Computed values

At the harmonic transition-state theory on RPBE//rev-vdW-DF2 level, the dissociation of adsorbed AlHF2 into adsorbed AlF2 and H on Ir(111) (remark: a bond is so stretched that an adsorbate may be little more than its pieces; no saddle was found on the path) shows a base-10 logarithm of the forward reaction rate constant in s⁻¹ at 200 °C of 11.8, a base-10 logarithm of the forward reaction rate constant in s⁻¹ at 300 °C of 12.2 and a base-10 logarithm of the forward reaction rate constant in s⁻¹ at 400 °C of 12.5.
At the harmonic transition-state theory on optB88-vdW//rev-vdW-DF2 level, the dissociation of adsorbed NH2N into adsorbed NHN and H on Mo(110) (remark: the same calculation in rev-vdW-DF2 missed its lab check on barriers) shows a base-10 logarithm of the forward reaction rate constant in s⁻¹ at 200 °C of 3.4, a base-10 logarithm of the forward reaction rate constant in s⁻¹ at 300 °C of 5.2, a base-10 logarithm of the forward reaction rate constant in s⁻¹ at 400 °C of 6.4 and a 300 °C reverse rate constant per site at unit coverages, log10(k/s⁻¹) of -1.7.
According to harmonic transition-state theory on optB88-vdW//rev-vdW-DF2, the reaction Ru(EtCp)2* → Ru(EtCp)* + (EtCp)* on Ru(0001) precovered with 1.3 (EtCp) per nm² (supercell area of 1.59 nm²) (remark: the same calculation in rev-vdW-DF2 missed its lab check on clean surfaces' barriers; DFT didn't follow the whole path; may be too fast, as any rise to the separated fragments isn't counted) has a base-10 logarithm of the forward reaction rate constant in s⁻¹ at 200 °C of -2.2, a base-10 logarithm of the forward reaction rate constant in s⁻¹ at 300 °C of 0.4, a base-10 logarithm of the forward reaction rate constant in s⁻¹ at 400 °C of 2.3 and a log10 of the reactive uptake coefficient at 300 °C, excluding site blocking by the layer of -6.0.
At the harmonic transition-state theory on optB88-vdW//rev-vdW-DF2 level, scission of surface-bound RhCl(CO)2 into surface-bound RhCl(CO) and CO on Rh(111) predosed with Cl to 6.0 atoms/nm² (supercell area of 1.01 nm²) (remark: the same calculation in rev-vdW-DF2 missed its lab check on clean surfaces' barriers; an adsorbed state may be short-lived; may be too fast, as any rise to the separated fragments isn't counted) shows a base-10 logarithm of the forward reaction rate constant in s⁻¹ at 200 °C of 7.6, a base-10 logarithm of the forward reaction rate constant in s⁻¹ at 300 °C of 8.6 and a base-10 logarithm of the forward reaction rate constant in s⁻¹ at 400 °C of 9.2.
At the harmonic transition-state theory on r2SCAN+rVV10//rev-vdW-DF2 level, SiI2(ads) → SiI(ads) + I(ads) on Si-terminated Mo3Si(110) (remark: the same calculation in rev-vdW-DF2 missed its lab check on barriers; no saddle, and the path may rise further) shows a base-10 logarithm of the forward reaction rate constant in s⁻¹ at 200 °C of 11.9, a base-10 logarithm of the forward reaction rate constant in s⁻¹ at 300 °C of 11.9, a base-10 logarithm of the forward reaction rate constant in s⁻¹ at 400 °C of 12.0, a 300 °C reverse rate constant per site at unit coverages, log10(k/s⁻¹) of 10.6 and a log10 of the reaction probability per gas-surface collision at 300 °C of 0.0.
At the harmonic transition-state theory on rev-vdW-DF2 level, the reaction Al(CH2CHCH2)(N(CH3)2)2* → Al(N(CH3)2)2* + CH2CHCH2* on Al/Ir-terminated IrAl(110) (remark: this method missed its lab check on barriers) shows a base-10 logarithm of the forward reaction rate constant in s⁻¹ at 200 °C of 7.6, a base-10 logarithm of the forward reaction rate constant in s⁻¹ at 300 °C of 8.7, a base-10 logarithm of the forward reaction rate constant in s⁻¹ at 400 °C of 9.4, a 300 °C reverse rate constant per site at unit coverages, log10(k/s⁻¹) of 2.2 and a log10 of the reaction probability per gas-surface collision at 300 °C of 0.0.